First-principles data

r2SCAN+rVV10//rev-vdW-DF2 run on elementary step COH* → CO* + H* on Si-terminated MoSi₂(101̄1) (hexagonal phase) (remark: the same calculation in rev-vdW-DF2 missed its lab check) finished: transition-state energy relative to the adsorbed reactant = 0.88 eV
harmonic transition-state theory on r2SCAN+rVV10//rev-vdW-DF2 run on splitting of Al(CH₃)₂Cl₂* into Al(CH₃)Cl₂* and CH₃* on the Al₃Ta(110) surface with aluminum as the outermost layer (remark: the same calculation in rev-vdW-DF2 missed its lab check on barriers; a lower path, on which other bonds change too, may exist) finished: log10(k_1/s⁻¹), forward step, T = 200 °C = 0.9, log10(k_1/s⁻¹), forward step, T = 300 °C = 3.1, log10(k_1/s⁻¹), forward step, T = 400 °C = 4.6, log₁₀(k_−1/s⁻¹), reverse step, per site with θ = 1 for each reacting adsorbate, T = 300 °C = -1.6